First-principles data

When the (1 1 0) face of lead-tin yellow type I (Pb2SnO4) (No. 135) is calculated with r2SCAN+rVV10, the VBM depth below vacuum is 5.0 eV.